Computed values

Fe$_5$Zn$_4$ [I4/mmm, no. 139] / DFT (r2SCAN) (remark: elastically unstable) / density: 7.97 g cm⁻³
HfSi$_2$Ta$_3$ [Fmm2, no. 42] / DFT (r2SCAN) / Si–Si nearest-neighbor distance: 2.54 angstrom / shortest Ta–Si bond length: 2.65 angstrom / shortest Hf–Si bond length: 2.69 angstrom
AuBPd$_3$Y [P6/mmm, no. 191] / DFT (r2SCAN) / unscreened Drude plasma energy: 4.54 eV / minimum principal-axis bare plasma energy ħω_p,min: 3.89 eV / lowest plasmon energy ħω_pl: 7.05 eV / Q$_{LSP}$ (−ε′/ε″) at 633 nm: 0.62 / fraction of incident sunlight absorbed by an opaque specimen: 39 % / luminous transmittance of a 10 nm thick film: 33 %
Br$_2$ClK$_5$O [Immm, no. 71] / r2SCAN+rVV10 / formation energy: -1.75 eV/atom
Co2Rh9Ir [P4/mmm] / DFT (r2SCAN) / magnitude of the Co spin magnetic moment with spin-orbit coupling: 2.23 μ_B
HgMgSe$_2$ [P2$_1$/m, no. 11] / hybrid DFT (HSE06) / calculated band-gap energy: 1.36 eV
MnS$_8$V$_3$ [P6$_3$mc, no. 186] / DFT (r2SCAN) / formation energy: -0.91 eV/atom
RhInGa [Pnma] / DFT (r2SCAN) / elastic shear modulus: 51.3 GPa / elastic modulus (E): 136 GPa / ν: 0.33 / density: 9.44 g cm⁻³ / K: 132 GPa / universal anisotropic index: 1.5
C$_{36}$H$_{34}$N$_2$ [P$\bar{1}$, no. 2] / r2SCAN+rVV10 / shortest C–H bond length: 1.08 angstrom / shortest C–N bond length: 1.38 angstrom / C–C nearest-neighbor distance: 1.39 angstrom
La$_3$PaRb$_3$S$_8$ [R$\bar{3}$m, no. 166] / r2SCAN+rVV10 / electric field gradient V$_{zz}$ at Rb: -4.70 ×10²¹ V/m² / electric field gradient asymmetry η at the rubidium nucleus: 0.18 / magnitude of the Rb quadrupole coupling constant: 15.2 MHz / highest pure quadrupole resonance frequency of rubidium: 7.63 MHz / electric field gradient V$_{zz}$ at La: 8.13 ×10²¹ V/m² / electric field gradient asymmetry η at the lanthanum nucleus: 0.21
YCd3P3 [P63/mmc] / r2SCAN shifted to the HSE06 gap / long-wavelength limit of the optical refractive index n$_∞$: 3.27 / electronic contribution to the dielectric constant: 10.7 / real refractive index (589 nm): 4.10 / double refraction at long wavelengths: 0.065 / Δn(589 nm): 0.051 / direct-transition absorption onset at α = 1 × 10⁴ cm⁻¹: 1.80 eV
HgLi$_2$PbPd$_4$ [R$\bar{3}$m, no. 166] / DFT (r2SCAN) / volume: 16.2 Å^3/atom
AgBa$_2$In$_4$Sn$_3$ [P$\bar{4}$m2, no. 115] / DFT (r2SCAN) / imaginary dielectric function ε$_2$ (interband only) at 0.5 eV: 59 / imaginary dielectric function ε$_2$ (interband only) at 0.75 eV: 38 / imaginary dielectric function ε$_2$ (interband only) at 1 eV: 29 / imaginary dielectric function ε$_2$ (interband only) at 1.25 eV: 30 / imaginary dielectric function ε$_2$ (interband only) at 1.5 eV: 31 / imaginary dielectric function ε$_2$ (interband only) at 2 eV: 21
C$_2$Hf$_3$Se$_2$Ti [P3m1, no. 156] / DFT (r2SCAN) / volume: 15.3 Å^3/atom
Ga$_2$MoO$_6$Sc [C2/c, no. 15] / r2SCAN+U / volume: 11.9 Å^3/atom
perovskite GdInO$_3$ / DFT (r2SCAN) / average Bader volume per Gd atom: 14.6 Å3 / average Bader volume per In atom: 11.3 Å3 / average Bader volume per O atom: 13.4 Å3